Simulation summary

Calculations on AlGaNP (P1) with BEEF-vdW yield a mixing energy relative to Al2NP and Ga2NP in the R3m structure of -15.04 meV per atom.